DFT results

When LiCu4Mg9BeAl5Te20 in P1 is calculated with r²SCAN+rVV10, the bulk elastic modulus is 46 GPa.
We ran DFT (r2SCAN) on Li2Ba2(O2)3 in P-1 and found that its heat of formation is -1.80 eV atom⁻¹.
We ran DFT (r2SCAN) on La12AgIr5O36 in P-1 and found that its mass density is 6.96 g/cm³, its formation energy with respect to competing phases is 38 meV atom⁻¹, its atomization energy per atom is 5.86 eV atom⁻¹ and its D(EF) is 0.18 per eV per atom.
We ran DFT (r2SCAN) on CeB in Cmcm (non-spin-polarized) and found that its V/N is 19.3 Å3/atom.
When Ta2MoO6 in C2/m is calculated with r²SCAN+U, the mass density is 7.66 g/cm³.
When oxygen in an interstitial position in Zr3Si2 in P4/mbm is calculated with DFT (r2SCAN), the binding energy for single-O insertion is 4.79 eV, the volume change on inserting one O atom is 2.8 Å^3 and the net spin moment change of the simulation cell after inserting one oxygen atom is 0.00 μ_B.
When hafnium silicon telluride in P4/nmm is calculated with r²SCAN+D4, the G is 39 GPa and the Young's modulus E is 93 GPa.
We ran DFT (r2SCAN) on KSc8Se6S6 in P-3m1 and found that its mass density is 3.19 g/cm³, its formation energy with respect to competing phases is 53 meV atom⁻¹, its atomization energy per atom is 5.16 eV atom⁻¹ and its D(EF) is 0.30 per eV per atom.